Task: estimate the DFT (LDA) result for 1T-HfSe2 (P-3m1) (+3.6% shear strain between [1-100] and [11-20]).
Answer: energy relative to the unstrained cell 4.635 meV/atom and shear stress 1.772 GPa

Q: What does DFT-PBEsol give for Ge5 Si1 Sn2 (P3m1, no. 156) (+3% uniaxial strain along [0001])?
A: The energy relative to the unstrained cell is 8.359 meV/atom and the uniaxial stress, positive in tension is 3.285 GPa.

Task: estimate the PET-OMat-S (machine-learned potential) result for As1 Ga2 Sb1 (Cm, no. 8) (-1.5% uniaxial strain along [100]).
Answer: energy relative to the unstrained cell 1.868 meV/atom and uniaxial stress, positive in tension -1.487 GPa

Task: estimate the PET-MAD-S 1.6 (machine-learned potential) result for InAlP2 (P-4m2) (+3% biaxial strain in the (100) plane).
Answer: energy relative to the unstrained cell 18.21 meV/atom and mean in-plane stress, positive in tension 4.153 GPa

Q: What does PET-OMat-S (machine-learned potential) give for fluorite-type lutetium dihydride (Fm$\bar{3}$m, no. 225) (+1.5% shear strain between [001] and [110])?
A: The energy relative to the unstrained cell is 0.648 meV/atom and the shear stress is 1.255 GPa.

Q: What does PET-MAD-S 1.6 (machine-learned potential) give for A-type yttrium oxide (P$\bar{3}$m1, no. 164) (+1.5% uniaxial strain along [1-100])?
A: The energy relative to the unstrained cell is 0.582 meV/atom and the uniaxial stress, positive in tension is 0.839 GPa.

Q: What does rev-vdW-DF2 give for boron monoselenide (R$\bar{3}$m, no. 166) (+0.8% biaxial strain in the (0001) plane)?
A: The energy relative to the unstrained cell is 1.661 meV/atom and the mean in-plane stress, positive in tension is 2.076 GPa.

Task: estimate the SOGGA11 result for Hg2ZnSeTe2 (Imm2) (-2.4% uniaxial strain along [100]).
Answer: energy relative to the unstrained cell 3.008 meV/atom and uniaxial stress, positive in tension -1.123 GPa